PBEsol run on hexagonal AlPtTi (space group P6_3/mmc), point defect Ge_{Al}, 1/12 substitution finished: density of states within about 0.4 eV of the Fermi level = 0.722 states/eV per atom
PBEsol run on Ca3La3Pd4 (space group C2), neutral La vacancy (site 1 of 2), 30-atom cell finished: density of states within about 0.4 eV of the Fermi level = 0.659 states/eV per atom
HSE06 run on fcc Pt finished: density of states within about 0.4 eV of the Fermi level = 1.239 states/eV per atom
HSE06 run on Ce2Ni2Al3Si5 (space group Cm) (remark: doubtful: the average over energy may be far from the value at the Fermi level itself, and can even change the other way) finished: density of states within about 0.4 eV of the Fermi level = 0.491 states/eV per atom
HSE06 run on Ge2SbTe2Se (space group Pm) finished: density of states within about 0.4 eV of the Fermi level = 0.190 states/eV per atom
r²SCAN+SOC run on tetragonal HfRh4SiZn2 (space group P4/mmm) finished: density of states within about 0.4 eV of the Fermi level = 0.233 states/eV per atom
MGGAC run on Ag8In2Sn (space group C2/m) finished: density of states within about 0.4 eV of the Fermi level = 0.268 states/eV per atom
LDA run on tetragonal C4HfMoTa2 (space group I-4m2), point defect v_{Mo}×, 32-atom host supercell finished: density of states within about 0.4 eV of the Fermi level = 0.321 states/eV per atom
r²SCAN-L run on orthorhombic Ba2CuO3 (space group Immm), point defect Be_{Cu}, 1/5 substitution (remark: doubtful: a missing or small moment may come from starting with too little spin, or none) finished: density of states within about 0.4 eV of the Fermi level = 0.070 states/eV per atom
mTASK run on CrMn2C (space group Cmcm), neutral Mn vacancy, 24-atom cell finished: density of states within about 0.4 eV of the Fermi level = 0.858 states/eV per atom
PBEsol run on monoclinic Al3W (space group C2/m), point defect H_{i}×, 32-atom host supercell finished: density of states within about 0.4 eV of the Fermi level = 0.201 states/eV per atom
PBEsol run on tetragonal Al2InIr3 (space group P4/mmm), point defect Ga_{In}, 1/4 substitution finished: density of states within about 0.4 eV of the Fermi level = 0.245 states/eV per atom
HSE06 run on SnSi3CGe3 (space group Pmm2), neutral Ge vacancy (next to 2 Si and 2 Sn), 32-atom cell finished: density of states within about 0.4 eV of the Fermi level = 0.134 states/eV per atom
HISS run on Zr8C4N (space group R-3m) (remark: doubtful: the average over energy may be far from the value at the Fermi level itself, and can even change the other way) finished: density of states within about 0.4 eV of the Fermi level = 0.257 states/eV per atom
r²SCAN+rVV10 run on NbWIr3Co3 (space group Amm2), Zn substituting for Co (site 2 of 2), 1 in 12 finished: density of states within about 0.4 eV of the Fermi level = 0.511 states/eV per atom, spin polarisation near the Fermi level = -9.54 %, net spin moment of the cell = 10.31 μB, largest spin moment on one atom = 1.373 μB
r2SCAN run on tetragonal Au2Hf (space group I4/mmm), point defect v_{Hf}×, 27-atom host supercell finished: density of states within about 0.4 eV of the Fermi level = 0.292 states/eV per atom